Computed values

TiSiTe2 (Pmm2, orthorhombic), at p = 4.5 GPa / GGA-PBE / density of states at the Fermi level 0.516 states/eV per atom
W3MoSe8 (Imm2), +1.5% uniaxial strain along [001] / rVV10 / hole mass (harmonic mean over directions) 0.896 m_e / energy relative to the unstrained cell 2.327 meV/atom / uniaxial stress, positive in tension 2.309 GPa
Mo3S5Te, free-standing 2D crystal / HSE06@PBE / calculated band gap 1.22 eV
InAl3O6 (R-3) / MACE-MPA-0 (machine-learned potential) / elastic constant C44 88.67 GPa
vacancy-ordered double perovskite cesium hexaiodoplatinate(IV) / GGA-PBEsol / mean electron effective mass 0.32 electron masses
InScN2 (R-3m, rhombohedral), under biaxial strain of +1% in the (0001) plane / GGA-PBEsol (remark: without LO-TO splitting) / highest zone-center phonon frequency 568 cm⁻¹
AlScLi2O4 (P-3m1, trigonal) / GGA-PBE / volume 11.4 Å³ per atom
tungsten(IV) sulfide, free-standing 2D crystal, uniaxially strained by +1% along a shortest lattice vector / GGA-PBE (remark: without LO-TO splitting) / highest zone-center phonon frequency 419 cm⁻¹
Nb2LiKO6 (R3m, rhombohedral), biaxially strained by +1.6% in the (0001) plane, cell otherwise fixed / GGA-PBE (remark: doubtful) / hole mass (harmonic mean over directions) 2.418 m_e
VMnCuF6 (P42nm, tetragonal) / MACE-MPA-0 (machine-learned potential) (remark: without LO-TO splitting) / highest zone-center phonon frequency 475 cm⁻¹
VHfSe4, free-standing 2D crystal / DFT-LDA / calculated band gap 0.00 eV
FeCo (R-3m, rhombohedral), starting prototype: CuPt / GGA-PBE / net magnetic moment 2.07 μB per atom [observed: FeCo (CsCl type (B2), Pm-3m): saturation moment per atom = 2.35 μB (atomically ordered)]